Simulation summary

* Ga DB backed by three N atoms near the interface of SiO₂ with the polar faces of GaN, 0.7 Å into the GaN from interface 1, the Ga face, (0001), of GaN against SiO2, total charge 0, reaction: among the atoms of Ga-H + HF, a step that breaks Ga-H and F-H and forms Ga-F, Ga-H and H-H: RPBE (remark: one path at one site in one model; a more direct path may be much lower; an end point may not be fully relaxed; the path dips below its end; not checked against measurements) reverse barrier 0.09 eV
* NiAl (Pm-3m), kink in the step along [1-11] on the (110) surface, unreconstructed, from the vicinal (10 7 -2) surface with kinks 11.6 Å apart and terraces 8.5 Å wide, the sort of kink that has 0.5 fewer Al atoms than the crystal and its terraces would have, mean over the Ni atoms with 12 neighbours within 2.98 Å: DFT (PBEsol) displacement Δz from the ideal bulk site along the outward normal of the vicinal surface 0.03 Å, average bond length change relative to bulk 0.0 %, occupied d-band center relative to the Fermi level -2.15 eV
* 4H-SiC (P63mc) doped with titanium to 1.3×10²¹ cm⁻³ (2.78% of the carbon sites), periodic array of neutral dopants, site beside 4 Si (quasi-cubic), at the undoped r2SCAN lattice, lowest competing form, site symmetry 3m: r2SCAN meta-GGA (remark: not checked against measurements) energy relative to the preferred form with site symmetry m 0.70 eV, average distance from Ti to its nearest neighbors 2.299 Å, shortest Ti nearest-neighbor distance 2.195 Å, longest first-neighbour distance around the titanium atom 2.610 Å, off-site displacement of the titanium atom 0.95 Å
* β-Si3N4(0001) with 6.0 NH2 and 6.0 NH per nm², Zr atom (in a molecule with no bond to the surface; bonded to 4 N) of intact adsorbed Zr(NEtMe)4, coverage 0.67 per nm²: PBEsol ΔSCF on r2SCAN+rVV10 geometries (remark: not checked against measurements; less sure for a transition metal in a compound) core-level Zr 3d5/2 binding-energy shift (relative to Zr bonded to 4 N in gaseous Zr(NEtMe)4) -0.57 eV
* pristine Ru(0001), ordered monolayer of the thiol C6H6S (R-SH → RS* + ½ H2, R = phenyl), molecules packed at 3.17 per nm², 1 to a cell: r2SCAN+rVV10 on rev-vdW-DF2 geometries (remark: not checked against measurements; a ring has leant over, and binds through its carbons) ΔE_rxn per molecule (vs uncoated surface + gas, negative if favourable) -2.98 eV
* aminated monoclinic HfO2(001), with 3.8 bridging NH2 and 3.8 bridging OH per nm², surface Hf atom (bonded to 5 O and N, and to O of the adsorbate; 1.2 Å below the adsorbate-free surface's top heavy atom) beside intact adsorbed HCOOH, coverage 0.95 per nm²: r2SCAN ΔSCF on r2SCAN+rVV10 geometries (remark: its lab check passed, but had no case like this; the surface is metastable, as it has a lower form; at best metastable, as a reacted form is lower; less sure for a transition metal in a compound) Hf 4f7/2 BE shift from the substrate signal -0.08 eV, Hf 4f7/2 core-level shift excluding final-state screening, relative to the same line of the substrate -0.24 eV, relaxation contribution to the Hf 4f7/2 chemical shift with respect to the substrate peak 0.16 eV
* the first transition state in the aqueous cleavage of the Si-O bond of SiF3-OZr(OH)3 (a cluster model of a silicate of Zr) by water (helped by H3PO4), 3 further explicit waters, etchant at 1 mol/L, associative path; at this point: Si-O forms and 2 H transfers: ωB97M-V/SMD//B3LYP-D4 Si–O(leaving group) Wiberg bond index 0.75, intrinsic atomic orbital partial charge on the central silicon atom 2.01 e, leaving-oxygen IAO charge -0.92 e, Wiberg index of the developing Si···O bond 0.45
* gaseous In(acac), name: (acetylacetonato)indium: binary-encounter-Bethe (BEB) theory on G0W0 levels//ωB97X-D3(BJ) (remark: not checked against measurements) electron-impact TICS at 70 eV 20.3 Å², electron-impact TICS at 100 eV 20.1 Å², electron-impact TICS at 200 eV 16.5 Å², electron-impact TICS at 500 eV 9.98 Å², electron-impact TICS at 1000 eV 6.14 Å²
* a-InZnO (In:Zn = 1:2), O atom (neighbours In at 2.05 Å (which has 4 O), In at 2.20 Å (6 O), In at 2.45 Å (6 O), In at 2.49 Å (6 O); 2.19 Å from the defect) at an O vacancy (charge +2; the missing O was bonded to 2 In and 2 Zn; nearest metals In at 2.2 Å, Zn at 2.2 Å, In at 2.3 Å, Zn at 2.8 Å and Zn at 3.4 Å), spectrum broadened by 1 eV, photon energies calibrated using the experimental ZnO peak: r2SCAN with a full core hole (remark: not checked against measurements; a learned potential made the glass) maximum cross-section σ_max of the 1st of 2 O K-edge absorption peaks 1.07 Mb, O K-edge XAS peak cross-section (peak 2 of 2) 0.70 Mb
* bimolecular gas-phase exchange W(CH₃)₂F₄ + Al(CH₃)₃ → W(CH₃)₃F₃ + Al(CH₃)₂F: collision theory for hard spheres 5 Å across (remark: not checked against measurements; no saddle was found, and the real rate may be far lower; a second search found a slower path, over a saddle) log10 of an upper bound on the high-pressure-limit rate coefficient in cm³ molecule⁻¹ s⁻¹ at 100 °C -9.5, log10 of an upper bound on the high-pressure-limit rate coefficient in cm³ molecule⁻¹ s⁻¹ at 200 °C -9.5, log10 of an upper bound on the high-pressure-limit rate coefficient in cm³ molecule⁻¹ s⁻¹ at 300 °C -9.4, log10 of an upper bound on the high-pressure-limit rate coefficient in cm³ molecule⁻¹ s⁻¹ at 400 °C -9.4
* single adatom of Sb at a step of type A (square microfacet) on Ir(111): DFT (PBEsol) (remark: not checked against measurements) adatom binding energy at the foot of the step, relative to the free atom (negative if bound) -6.070 eV
* interstitial O in amorphous In2O3, at a site where it rests at charge 0 as a peroxide ion, with O bonded to In at 2.17 Å, In at 2.46 Å, In at 2.46 Å, and O bonded to In at 2.12 Å, In at 2.22 Å: DD-PBE0 (remark: a learned potential made the glass; not checked against measurements, and a related check on crystals missed; a single hole may be bound too weakly; one site in one model; may include the glass's own relaxation; includes a lasting rearrangement of the glass) effective U of the defect -0.55 eV